Task: estimate the SOGGA11 result for Cu4NiAl5 (P4/mmm).
Answer: density of states within about 0.2 eV of the Fermi level 0.246 states/eV per atom

Task: estimate the TPSS result for ZrTi₂N₃ (No. 139).
Answer: density of states within about 0.2 eV of the Fermi level 0.386 states/eV per atom

Task: estimate the AM05 result for Ga₂Al₂N₃P (No. 8) (+2% [001] uniaxial strain).
Answer: density of states within about 0.2 eV of the Fermi level 0.040 states/eV per atom

Task: estimate the r2SCAN+SOC result for BaIrO2 (Cmcm) (-1% biaxial strain in the (010) plane).
Answer: density of states within about 0.2 eV of the Fermi level 0.392 states/eV per atom, energy relative to the unstrained cell 1.879 meV/atom and mean in-plane stress, positive in tension -1.834 GPa

Task: estimate the PBEsol result for Cd₃In (No. 221) ((001) in-plane biaxial strain of +2.4%, no out-of-plane cell relaxation).
Answer: density of states within about 0.2 eV of the Fermi level 0.362 states/eV per atom, mean Fermi velocity 13.71 10⁵ m/s, energy relative to the unstrained cell 7.354 meV/atom and mean in-plane stress, positive in tension 2.566 GPa

Task: estimate the r2SCAN result for CdGa₂ (No. 139) (at the lattice parameters of InGa₂).
Answer: density of states within about 0.2 eV of the Fermi level 0.396 states/eV per atom, mean Fermi velocity 12.06 10⁵ m/s, elastic constant C11 31.43 GPa, elastic constant C12 37.55 GPa, elastic constant C13 43.39 GPa and elastic constant C33 43.58 GPa

Task: estimate the r2SCAN result for Zr₃Pd₅ (No. 123) (ε = +2.25% along [110], all other strain components zero).
Answer: density of states within about 0.2 eV of the Fermi level 0.503 states/eV per atom, energy relative to the unstrained cell 6.918 meV/atom and uniaxial stress, positive in tension 5.503 GPa

Task: estimate the HISS+SOC result for V3Ta2Al (P4/mmm) (remark: doubtful: the run may have ended in a false, metastable or unconverged electronic or spin state).
Answer: density of states within about 0.2 eV of the Fermi level 0.598 states/eV per atom